DFT results

1. Al (Fm-3m), free-standing 1.27 nm diameter [100] nanowire, 32 atoms per repeat, 300 K, current along the wire: PBEsol on rescaled r²SCAN geometries (remark: not checked against measurements) ballistic electrical conductance for a chemical potential shift of -0.2 eV 18.1 G₀, ballistic electrical conductance for a chemical potential shift of -0.1 eV 20.9 G₀, ballistic electrical conductance for a chemical potential shift of +0.1 eV 23.2 G₀, ballistic electrical conductance for a chemical potential shift of +0.2 eV 17.8 G₀
2. cubic Ir (Fm-3m), unsupported nanowire of diameter 0.44 nm with its axis along [111], made, 7 atoms per unit cell, T = 300 K, transport along the wire axis: r²SCAN (remark: not checked against measurements; magnetic here, unlike the bulk, perhaps spuriously; another spin state competes) ballistic electrical conductance for a chemical potential shift of -0.2 eV 1.00 G₀, ballistic electrical conductance for a chemical potential shift of -0.1 eV 0.658 G₀, ballistic electrical conductance for a chemical potential shift of +0.1 eV 0.886 G₀, ballistic electrical conductance for a chemical potential shift of +0.2 eV 1.38 G₀
3. Mo (Im-3m), free-standing 2.11 nm diameter [111] nanowire, 61 atoms per repeat, 300 K, current along the wire: RPBE on rescaled r²SCAN geometries (remark: not checked against measurements; the k-mesh may miscount a channel) Sharvin conductance 55.5 G₀, area-specific ballistic conductance G_bal/A 1.21 ×10¹⁵ S/m², ballistic conductance per unit area relative to bulk 0.993, (σ/τ)/(σ/τ)_bulk at equal constant τ 0.666
4. cubic CoSi2 (Fm-3m), unsupported nanowire of diameter 1.2 nm with its axis along [100], made, wire stoichiometry Co16Si32, 48 atoms in the 1D unit cell, temperature 300 K, axial current flow: r²SCAN (remark: not checked against measurements; magnetic here, unlike the bulk, perhaps spuriously; functionals differ widely on its moments; its moments gain little, and may vanish with more k-points) Sharvin conductance 4.62 G₀, area-specific ballistic conductance G_bal/A 0.317 ×10¹⁵ S/m², ballistic conductance per unit area relative to bulk 0.400, (σ/τ)/(σ/τ)_bulk at equal constant τ 0.189, majority-spin ballistic conductance fraction G_maj/(G_maj + G_min) 58 %
5. cubic IrAl (Pm-3m), unsupported nanowire of diameter 0.57 nm with its axis along [111], made, wire stoichiometry Al5Ir5, 10 atoms in the 1D unit cell, temperature 300 K, axial current flow: PBEsol + non-self-consistent spin-orbit coupling on rescaled r²SCAN geometries (remark: not checked against measurements; very sensitive to the Fermi level) Sharvin conductance 1.48 G₀, area-specific ballistic conductance G_bal/A 0.443 ×10¹⁵ S/m², ballistic conductance per unit area relative to bulk 1.43, (σ/τ)/(σ/τ)_bulk at equal constant τ 0.411
6. cubic Ag (Fm-3m), unsupported nanowire of diameter 1.03 nm with its axis along [110], made, 14 atoms per unit cell, T = 300 K, transport along the wire axis: PBEsol on rescaled r²SCAN geometries (remark: not checked against measurements) ballistic electrical conductance for a chemical potential shift of -0.2 eV 9.83 G₀, ballistic electrical conductance for a chemical potential shift of -0.1 eV 9.97 G₀, ballistic electrical conductance for a chemical potential shift of +0.1 eV 9.84 G₀, ballistic electrical conductance for a chemical potential shift of +0.2 eV 10.3 G₀
7. tetragonal TaAs (I41md), unsupported nanowire of diameter 0.43 nm with its axis along [110], made, wire stoichiometry Ta2As2, 4 atoms in the 1D unit cell, temperature 300 K, axial current flow: PBEsol on rescaled r²SCAN geometries (remark: not checked against measurements) Sharvin conductance 2.00 G₀, area-specific ballistic conductance G_bal/A 1.10 ×10¹⁵ S/m², ballistic conductance per unit area relative to bulk 25.1, (σ/τ)/(σ/τ)_bulk at equal constant τ 30.7, fraction of the ballistic conductance carried by the more conductive spin channel 50 %
8. cubic PtAl (P213), unsupported nanowire of diameter 1.09 nm with its axis along [111], made, wire stoichiometry Al27Pt27, 54 atoms in the 1D unit cell, temperature 300 K, axial current flow: r²SCAN (remark: not checked against measurements; partly reconstructed from the ideal cut; the k-mesh may miscount a channel) ballistic electrical conductance for a chemical potential shift of -0.2 eV 2.42 G₀, ballistic electrical conductance for a chemical potential shift of -0.1 eV 2.37 G₀, ballistic electrical conductance for a chemical potential shift of +0.1 eV 2.12 G₀, ballistic electrical conductance for a chemical potential shift of +0.2 eV 2.80 G₀
9. tetragonal MoSi2 (I4/mmm), unsupported nanowire of diameter 1.26 nm with its axis along [110], made, wire stoichiometry Mo14Si28, 42 atoms in the 1D unit cell, temperature 300 K, axial current flow: RPBE on rescaled r²SCAN geometries (remark: not checked against measurements; functionals differ widely on its moments; its moments gain little, and may vanish with more k-points) Sharvin conductance 3.07 G₀, area-specific ballistic conductance G_bal/A 0.189 ×10¹⁵ S/m², ballistic conductance per unit area relative to bulk 1.63, (σ/τ)/(σ/τ)_bulk at equal constant τ 0.417, majority-spin ballistic conductance fraction G_maj/(G_maj + G_min) 61 %
10. WSi2 (I4/mmm), free-standing 1.28 nm diameter [001] nanowire, 75 atoms per repeat, as W25Si50, 300 K, current along the wire: RPBE on rescaled r²SCAN geometries (remark: not checked against measurements) ballistic electrical conductance for a chemical potential shift of -0.2 eV 10.9 G₀, ballistic electrical conductance for a chemical potential shift of -0.1 eV 11.8 G₀, ballistic electrical conductance for a chemical potential shift of +0.1 eV 8.50 G₀, ballistic electrical conductance for a chemical potential shift of +0.2 eV 7.20 G₀
11. cubic Cu (Fm-3m), unsupported nanowire of diameter 0.57 nm with its axis along [111], made, 14 atoms per unit cell, T = 300 K, transport along the wire axis: PBEsol on rescaled r²SCAN geometries (remark: not checked against measurements) ballistic electrical conductance for a chemical potential shift of -0.2 eV 3.75 G₀, ballistic electrical conductance for a chemical potential shift of -0.1 eV 3.10 G₀, ballistic electrical conductance for a chemical potential shift of +0.1 eV 2.17 G₀, ballistic electrical conductance for a chemical potential shift of +0.2 eV 2.96 G₀
12. cubic NiAl (Pm-3m), unsupported nanowire of diameter 2.14 nm with its axis along [100], made, wire stoichiometry Al44Ni44, 88 atoms in the 1D unit cell, temperature 300 K, axial current flow: RPBE on rescaled r²SCAN geometries (remark: not checked against measurements; the k-mesh may miscount a channel) Sharvin conductance 39.8 G₀, area-specific ballistic conductance G_bal/A 0.825 ×10¹⁵ S/m², ballistic conductance per unit area relative to bulk 0.855, (σ/τ)/(σ/τ)_bulk at equal constant τ 0.542
13. hexagonal WC (P-6m2), unsupported nanowire of diameter 0.97 nm with its axis along [10-10], made, wire stoichiometry W18C18, 36 atoms in the 1D unit cell, temperature 300 K, axial current flow: PBEsol on rescaled r²SCAN geometries (remark: not checked against measurements; a slightly lower magnetic state may exist) Sharvin conductance 3.42 G₀, area-specific ballistic conductance G_bal/A 0.358 ×10¹⁵ S/m², ballistic conductance per unit area relative to bulk 1.18, (σ/τ)/(σ/τ)_bulk at equal constant τ 0.397
14. orthorhombic IrSi (Pnma), unsupported nanowire of diameter 0.59 nm with its axis along [001], made, wire stoichiometry Ir6Si6, 12 atoms in the 1D unit cell, temperature 300 K, axial current flow: RPBE on rescaled r²SCAN geometries (remark: not checked against measurements; partly reconstructed from the ideal cut; its moments gain little, and may vanish with more k-points) ballistic electrical conductance for a chemical potential shift of -0.2 eV 2.22 G₀, ballistic electrical conductance for a chemical potential shift of -0.1 eV 2.47 G₀, ballistic electrical conductance for a chemical potential shift of +0.1 eV 2.01 G₀, ballistic electrical conductance for a chemical potential shift of +0.2 eV 1.89 G₀
15. Ta (Im-3m), free-standing 1.24 nm diameter [111] nanowire, 19 atoms per repeat, 300 K, current along the wire: RPBE on rescaled r²SCAN geometries (remark: not checked against measurements; functionals differ widely on its moments) ballistic electrical conductance for a chemical potential shift of -0.2 eV 12.8 G₀, ballistic electrical conductance for a chemical potential shift of -0.1 eV 14.7 G₀, ballistic electrical conductance for a chemical potential shift of +0.1 eV 14.4 G₀, ballistic electrical conductance for a chemical potential shift of +0.2 eV 12.2 G₀
16. cubic CoSi (P213), unsupported nanowire of diameter 0.42 nm with its axis along [110], made, wire stoichiometry Co4Si4, 8 atoms in the 1D unit cell, temperature 300 K, axial current flow: PBEsol on rescaled r²SCAN geometries (remark: not checked against measurements; partly reconstructed from the ideal cut) ballistic electrical conductance for a chemical potential shift of -0.2 eV 0.581 G₀, ballistic electrical conductance for a chemical potential shift of -0.1 eV 0.472 G₀, ballistic electrical conductance for a chemical potential shift of +0.1 eV 0.646 G₀, ballistic electrical conductance for a chemical potential shift of +0.2 eV 0.972 G₀